Computed values

[RPBE] single Cu adatom at an A step (with a square microfacet) of Ru(0001) (remark: the same calculation in r2SCAN+rVV10 missed its lab check on metal adatoms): adsorption energy at the step foot, relative to the free atom (negative = bound) = -3.392 eV
[RPBE] a single Rh adatom at an A step (with a square microfacet), with Sb in every second site of its edge, of Rh(111) (remark: the same calculation in r2SCAN+rVV10 missed its lab check on metal adatoms; the adatom is metastable, as it's lower once it enters or rearranges the surface; the added element's arrangement is assumed): adsorption energy at the step foot, relative to the free atom (negative = bound) = -4.496 eV
[DFT-PBEsol] single Cu atom adsorbed at a close-packed step of Ir(100) (remark: the same calculation in r2SCAN+rVV10 missed its lab check on metal adatoms): adsorption energy at the step foot, relative to the free atom (negative = bound) = -4.592 eV
[RPBE] single Ir adatom at an A step (with a square microfacet) of Cu(111) (remark: the same calculation in r2SCAN+rVV10 missed its lab check on metal adatoms; the adatom is metastable, as it's lower once it enters or rearranges the surface): adsorption energy at the step foot, relative to the free atom (negative = bound) = -4.841 eV